First-principles data

the reaction SiBr3Cl* → SiBr3* + Cl* on Si-terminated ZrSi2(021) (axes c < a < b)
functional: harmonic transition-state theory on RPBE//rev-vdW-DF2
remark: DFT didn't follow the whole path; the reactant is unbound in this method, so this means little
log10 of the forward rate constant in s⁻¹ (200 °C): 7.0
log10 of the forward rate constant in s⁻¹ (300 °C): 8.0
log10 of the forward rate constant in s⁻¹ (400 °C): 8.6

hydroxylated m-ZrO2(-111) surface at a bridging OH coverage of 4.5 nm⁻², band of the Zr-O stretch of O bonded to Hf and Zr (mixed with the antisymmetric Zr-O stretch of O bonded to Hf and three Zr; the lower in wavenumber of 2 such; one mode per cell) at the reacting site after the step O-H* + O-HfCl3* → (O)2HfCl2* + HCl (earlier: HfCl4 binds at O-H and loses Cl as HCl), cell area 1.3 nm²
functional: DFT-PBEsol
remark: the product may have lower forms
mean length of the stretching bonds: 1.938 Å

4H-SiC, Sc substitutional on Si complexed with a F interstitial, 4H host, defect with charge -2 and Cs point-group symmetry
functional: HSE06 at r²SCAN's lattice
mean distance from F to 2 Si neighbours (for the defect's F): 1.901 Å

a-InZnO (In:Zn = 1:5), O atom (bonded to 1 In and 3 Zn; 3.01 Å from the defect) at interstitial H (charge -1; as a hydroxyl; nearest metals Zn at 2.4 Å, Zn at 2.4 Å, Zn at 2.5 Å, Zn at 2.6 Å and Zn at 2.6 Å)
functional: DFT-r2SCAN
remark: not checked against measurements; a learned potential made the glass; it may ionize in a larger cell; metals trap two of the electrons, and in HSE06 such forms are almost never as stable as charge +1; includes a lasting rearrangement of the glass; without the cell's charged background, about 0.2 eV higher per unit of positive charge; with the core hole its sign may differ
initial-state O 1s binding-energy shift (relative to its element's mean in the defect-free film): 0.34 eV
initial-state O 1s binding-energy shift (relative to the same atom without the defect): 0.08 eV

α-Al2O3 (R-3c), Ir interstitial, charge 0, spin 1/2, about C1 symmetry, nucleus: O with 3 Al at 1.84 to 1.88 Å and 1 Ir at 2.01 Å, 2.01 Å from the atom with the most spin
functional: r²SCAN on HSE06 geometries
remark: this charge is never the stable one
quadrupole coupling eQVzz/h of ¹⁷O: -4.03 MHz
net spin on the atom (in its Voronoi cell): 0.062 electrons

m-HfO2, Si substitutional on Hf complexed with an O vacancy defect, O site, CN = 3 (Hf), d_avg = 2.08 Å, M = 0 μB (q = 0), 1 μB (q = -1)
functional: DFT-HSE06
remark: one vibration describes it poorly; such values missed their lab check
Huang Rhys factor (charge 0, from the geometry of charge -1): 22
effective phonon energy (charge 0, along the 0/-1 configuration coordinate): 48 meV
effective phonon energy (charge -1, along the 0/-1 configuration coordinate): 25 meV

(101)-oriented alpha-cristobalite SiO2 with 4.9 Q3 Si-OH surface sites per nm², band of the antisymmetric deformation of CH3 bonded to C (2 modes per cell) at the reacting site after the step O-MoCl4* + BEt3 → O-MoEtCl3* + BEt2Cl (earlier: MoCl5 binds at O-H and loses Cl as HCl), cell area 1.6 nm²
functional: DFT-PBEsol
remark: not checked against measurements; the product may have lower forms
infrared intensity (per cell, field normal to the surface): 0.1 km/mol

a-InGaO (In:Ga = 1:1), Ga atom (bonded to 5 O; 3.00 Å from the defect) at an O vacancy with one H 2.6 Å away (charge -1; as H on metal; the missing O was bonded to 2 In and 1 Ga; the metals nearest to the vacant site are Ga at 1.6 Å, In at 1.9 Å, In at 2.0 Å, Ga at 3.6 Å and In at 3.7 Å)
functional: LAK on r²SCAN geometries
remark: such values missed their lab check; a learned potential made the glass; metals trap two of the electrons, and in HSE06 such forms are almost never as stable as charge +1
quadrupole coupling C_Q of ⁷¹Ga: 10.7 MHz

gaseous V(O)Et3, name: triethyloxovanadium
functional: G0W0@ωB97X-D3(BJ)//ωB97X-D3(BJ)
remark: not checked against measurements
binding energy of occupied level 13 (counted from the highest, with levels of like energy grouped): 23.9 eV
binding energy of occupied level 14 (counted from the highest, with levels of like energy grouped): 27.1 eV

amorphous Ga2O3, Ga atom (bonded to 4 O; to 5 O without the defect; 3.47 Å from the defect) at an O vacancy (charge +2; the missing O was bonded to 3 Ga; nearest metals Ga at 1.9 Å, Ga at 1.9 Å, Ga at 2.0 Å, Ga at 3.1 Å and Ga at 3.2 Å)
functional: HSE06 on r²SCAN geometries
remark: such values missed their lab check; a learned potential made the glass
quadrupole coupling C_Q of ⁷¹Ga: 27.2 MHz

InSb (F-43m) with O on 6.25% of the Sb sites (9.0×10²⁰ cm⁻³), periodic array of neutral dopants, at the undoped r2SCAN+rVV10 lattice, no spin-orbit coupling
functional: HSE06 on r²SCAN geometries
remark: not checked against measurements; its carriers are neither clearly free nor bound
shift of the valence band edge on doping (aligned at the host's cores): -0.139 eV
spectral weight kept by the valence band edge: 79 %
share of the valence band edge on O: 1.5 %

GaP, Si substitutional on P, charge 0, spin 1/2, about Cs symmetry, nucleus: P with 4 Ga at 2.34 to 2.37 Å, 3.91 Å from the atom with the most spin
functional: DFT-HSE06
remark: probably depends on the cell's size; sensitive to the k-mesh
net spin on the atom (in its Voronoi cell): 0.027 electrons
net s spin on the atom (in its PAW sphere): 0.001 electrons
net p spin on the atom (in its PAW sphere): 0.017 electrons
net d spin on the atom (in its PAW sphere): 0.001 electrons

M-phase (P21/c) Hf0.5Zr0.5O2 (011) film with 8 layers of metal ions and vacuum on both sides, layer-by-layer Hf/Zr alternation, 1 O per surface exchanged for Cl (2 Cl per O) in a 38 Å² cell
functional: r²SCAN+rVV10
remark: not checked against measurements
mean bond length of Cl bound to 1 cation (at the face with the higher vacuum level): 2.36 Å
mean Bader charge of Cl bound to 1 cation (at the face with the higher vacuum level): -0.63 e
mean bond length of Cl bound to 2 cations (at the face with the higher vacuum level): 2.69 Å
mean Bader charge of Cl bound to 2 cations (at the face with the higher vacuum level): -0.66 e
mean bond length of O bound to 3 cations (at the face with the higher vacuum level): 2.10 Å
mean Bader charge of O bound to 3 cations (at the face with the higher vacuum level): -1.30 e

CuAu-I ordered InGaAs2, Si substitutional on In complexed with a Ga vacancy defect, net charge -2 e, In/Ga ordering on alternate (001) planes, unlike the near-random real alloy
functional: DFT-r2SCAN
remark: such values missed their lab check; one k-point can split like atoms by about 0.3 eV
initial-state As 3d binding-energy shift from the perfect crystal (one atom 1.2 Å from the defect's centre): -0.60 eV
initial-state As 3d binding-energy shift from the perfect crystal (one atom 3.0 Å from the defect's centre): -0.92 eV
initial-state As 3d binding-energy shift from the perfect crystal (one atom 3.1 Å from the defect's centre): -0.03 eV
initial-state As 3d binding-energy shift from the perfect crystal (one atom 3.2 Å from the defect's centre, the lower in value of 2 sorts there): -0.98 eV
initial-state As 3d binding-energy shift from the perfect crystal (one atom 3.2 Å from the defect's centre, the higher in value of 2 sorts there): 0.01 eV
initial-state As 3d binding-energy shift from the perfect crystal (one atom 4.1 Å from the defect's centre): -1.00 eV

CdTe, Cr substitutional on Cd
functional: DD-RSH-CAM
remark: this charge state isn't settled
distance from the Cr atom to its nearest neighbour, Te (charge +1): 2.74 Å
displacement of the Cr atom from the lattice site (charge +1): 0.05 Å
distance from the Cr atom to its nearest neighbour, Te (charge 0): 2.76 Å
displacement of the Cr atom from the lattice site (charge 0): 0.04 Å
distance from the Cr atom to its nearest neighbour, Te (charge -1): 2.78 Å
displacement of the Cr atom from the lattice site (charge -1): 0.05 Å

a-InZnO (In:Zn = 5:1), In atom (bonded to 6 O; 3.39 Å from the defect) at interstitial H (charge -1; as H on metal; nearest metals Zn at 1.7 Å, In at 1.9 Å, In at 2.3 Å, In at 3.1 Å and In at 3.4 Å)
functional: DFT-r2SCAN
remark: such values missed their lab check, which had only other elements; a learned potential made the glass; usually not the lowest form at this charge
quadrupole coupling C_Q of ¹¹⁵In: -268 MHz
field-gradient asymmetry η: 0.42